First-principles data

PBEsol predicts that Cd2SSe in R3m (+0.5% biaxial strain in the (0001) plane) (remark: without LO-TO splitting) has a highest zone-center phonon frequency of 262 cm-1.